| Crystal | Space group | Case | Theory | Remark | Result |
|---|---|---|---|---|---|
| Ti3Zn2O | No. 213 | (221) facet | r2SCAN meta-GGA | on the Zn side of (221), next to Ti | r2SCAN E_act for H2_ads dissociation 0.10 eV; energy of dissociatively adsorbed H2 with adjacent fragments, using the r²SCAN functional -2.07 eV; transition-state energy ETS for dissociative adsorption of H2 (r²SCAN) -0.29 eV |
| Ba2RuO3 | No. 71 | (001) facet | r2SCAN meta-GGA | on (001), next to Ba and O | r2SCAN E_act for H2_ads dissociation 0.14 eV; dissociative adsorption barrier of gas-phase H2 (r2SCAN) 0.008 eV; energy of dissociatively adsorbed H2 with adjacent fragments, using the r²SCAN functional -0.13 eV; transition-state energy ETS for dissociative adsorption of H2 (r²SCAN) 0.01 eV |
| TiMo8 | No. 139 | (110) facet | r2SCAN meta-GGA | on the Mo side of (110), next to Mo | r2SCAN E_act for H2_ads dissociation 0.06 eV; energy of dissociatively adsorbed H2 with adjacent fragments, using the r²SCAN functional -1.52 eV; transition-state energy ETS for dissociative adsorption of H2 (r²SCAN) -0.39 eV |
| CaZn2As2 | No. 164 | (10-11) facet | r2SCAN meta-GGA | on (10−11), next to As and Zn | r2SCAN E_act for H2_ads dissociation 1.22 eV; dissociative adsorption barrier of gas-phase H2 (r2SCAN) 1.127 eV; energy of dissociatively adsorbed H2 with adjacent fragments, using the r²SCAN functional 0.91 eV; transition-state energy ETS for dissociative adsorption of H2 (r²SCAN) 1.13 eV |
| Rh2In5 | C2/m | (31-1) surface | r2SCAN meta-GGA | on (31−1), next to Rh | r2SCAN E_act for H2_ads dissociation 0.00 eV; energy of dissociatively adsorbed H2 with adjacent fragments, using the r²SCAN functional -0.43 eV |
| Zr4Al2S | No. 166 | (01-15) facet | r2SCAN meta-GGA | on (01−15), next to Zr | r2SCAN E_act for H2_ads dissociation 0.04 eV; transition-state energy ETS for dissociative adsorption of H2 (r²SCAN) -0.20 eV; energy of dissociatively adsorbed H2 with adjacent fragments, using the r²SCAN functional -2.69 eV |
| Ti2IrGa3 | No. 194 | (10-10) facet | r2SCAN meta-GGA | on (10−10), next to Ti | r2SCAN E_act for H2_ads dissociation 0.09 eV; transition-state energy ETS for dissociative adsorption of H2 (r²SCAN) -0.28 eV; energy of dissociatively adsorbed H2 with adjacent fragments, using the r²SCAN functional -0.65 eV |
| Sc5MgIn3 | P63/mcm | (10-10) surface | r2SCAN meta-GGA | on the ScMgIn side of (10−10), next to Sc | r2SCAN E_act for H2_ads dissociation 0.17 eV; transition-state energy ETS for dissociative adsorption of H2 (r²SCAN) -0.07 eV |
| Zr4Ru2In5 | No. 10 | (100) facet | r2SCAN meta-GGA | on (100), next to Zr | r2SCAN E_act for H2_ads dissociation 0.25 eV; transition-state energy ETS for dissociative adsorption of H2 (r²SCAN) -0.03 eV |
| Lu3Tl | No. 194 | (0001) facet | r2SCAN meta-GGA | on (0001), next to Lu | r2SCAN E_act for H2_ads dissociation 0.11 eV; transition-state energy ETS for dissociative adsorption of H2 (r²SCAN) -0.05 eV; energy of dissociatively adsorbed H2 with adjacent fragments, using the r²SCAN functional -1.55 eV |
| Mg4Se3S | No. 160 | (11-20) facet | r2SCAN meta-GGA | on (11−20), next to Mg and S | r2SCAN E_act for H2_ads dissociation 1.41 eV; dissociative adsorption barrier of gas-phase H2 (r2SCAN) 1.276 eV; energy of dissociatively adsorbed H2 with adjacent fragments, using the r²SCAN functional 1.24 eV; transition-state energy ETS for dissociative adsorption of H2 (r²SCAN) 1.28 eV |
| Ti3CSb | No. 63 | (010) facet | r2SCAN meta-GGA | on the first side of (010), next to Ti | r2SCAN E_act for H2_ads dissociation 0.07 eV; energy of dissociatively adsorbed H2 with adjacent fragments, using the r²SCAN functional -1.45 eV; transition-state energy ETS for dissociative adsorption of H2 (r²SCAN) -0.26 eV |
| caesium pentaborate (CsB5O8) | No. 62 | (100) facet | r2SCAN meta-GGA | on (100), next to B and O | r2SCAN E_act for H2_ads dissociation 1.05 eV; dissociative adsorption barrier of gas-phase H2 (r2SCAN) 0.977 eV; transition-state energy ETS for dissociative adsorption of H2 (r²SCAN) 0.98 eV |
| YZrN2 | No. 166 | (10-14) facet | r2SCAN meta-GGA | on (10−14), next to N and Y | r2SCAN E_act for H2_ads dissociation 0.42 eV; dissociative adsorption barrier of gas-phase H2 (r2SCAN) 0.31 eV; energy of dissociatively adsorbed H2 with adjacent fragments, using the r²SCAN functional 0.00 eV; transition-state energy ETS for dissociative adsorption of H2 (r²SCAN) 0.31 eV |
| MgZr4N5 | No. 87 | (001) facet | r2SCAN meta-GGA | on (001), next to N and Zr | r2SCAN E_act for H2_ads dissociation 0.64 eV; dissociative adsorption barrier of gas-phase H2 (r2SCAN) 0.54 eV; energy of dissociatively adsorbed H2 with adjacent fragments, using the r²SCAN functional 0.35 eV; transition-state energy ETS for dissociative adsorption of H2 (r²SCAN) 0.54 eV |
| Li3Ga2 | No. 166 | (0001) facet | r2SCAN meta-GGA | on (0001), next to Li | r2SCAN E_act for H2_ads dissociation 0.24 eV; dissociative adsorption barrier of gas-phase H2 (r2SCAN) 0.143 eV; transition-state energy ETS for dissociative adsorption of H2 (r²SCAN) 0.14 eV |
| Hf3Zr2N4 | C2/m | (31-2) surface | r2SCAN meta-GGA | on (31−2), next to Hf | r2SCAN E_act for H2_ads dissociation 0.41 eV; dissociative adsorption barrier of gas-phase H2 (r2SCAN) 0.16 eV; transition-state energy ETS for dissociative adsorption of H2 (r²SCAN) 0.16 eV |
| Mg4Pt2AlSi | No. 187 | (0001) facet | r2SCAN meta-GGA | on the first side of (0001), next to Mg and Pt | r2SCAN E_act for H2_ads dissociation 0.74 eV; dissociative adsorption barrier of gas-phase H2 (r2SCAN) 0.654 eV; energy of dissociatively adsorbed H2 with adjacent fragments, using the r²SCAN functional 0.26 eV; transition-state energy ETS for dissociative adsorption of H2 (r²SCAN) 0.65 eV |
| C49 zirconium disilicide | - | (021) facet | r2SCAN meta-GGA | on (021), next to Si and Zr | r2SCAN E_act for H2_ads dissociation 0.34 eV; dissociative adsorption barrier of gas-phase H2 (r2SCAN) 0.255 eV; energy of dissociatively adsorbed H2 with adjacent fragments, using the r²SCAN functional -0.07 eV; transition-state energy ETS for dissociative adsorption of H2 (r²SCAN) 0.26 eV |
| Ti6PtAu | No. 200 | (100) facet | r2SCAN meta-GGA | on the Ti2Au side of (100), next to Ti | r2SCAN E_act for H2_ads dissociation 0.07 eV; transition-state energy ETS for dissociative adsorption of H2 (r²SCAN) -0.36 eV |
| LaZnSbO | No. 129 | (102) facet | r2SCAN meta-GGA | on (102), next to La and O | r2SCAN E_act for H2_ads dissociation 0.75 eV; dissociative adsorption barrier of gas-phase H2 (r2SCAN) 0.67 eV; energy of dissociatively adsorbed H2 with adjacent fragments, using the r²SCAN functional 0.55 eV; transition-state energy ETS for dissociative adsorption of H2 (r²SCAN) 0.67 eV |
| NaMg3Ga8 | No. 156 | (0001) facet | r2SCAN meta-GGA | on the first side of (0001), nearest to Ga and Mg | r2SCAN E_act for H2_ads dissociation 0.74 eV; dissociative adsorption barrier of gas-phase H2 (r2SCAN) 0.689 eV; energy of dissociatively adsorbed H2 with adjacent fragments, using the r²SCAN functional 0.08 eV; transition-state energy ETS for dissociative adsorption of H2 (r²SCAN) 0.69 eV |
| ErZn12 | I4/mmm | (101) surface | r2SCAN meta-GGA | on the first side of (101), next to Er and Zn | r2SCAN E_act for H2_ads dissociation 0.64 eV; dissociative adsorption barrier of gas-phase H2 (r2SCAN) 0.376 eV; energy of dissociatively adsorbed H2 with adjacent fragments, using the r²SCAN functional -0.22 eV; transition-state energy ETS for dissociative adsorption of H2 (r²SCAN) 0.38 eV |
| ScZr3Co2 | No. 227 | (111) facet | r2SCAN meta-GGA | on the Zr3Co side of (111), nearest to Zr | r2SCAN E_act for H2_ads dissociation 0.00 eV; transition-state energy ETS for dissociative adsorption of H2 (r²SCAN) -0.30 eV |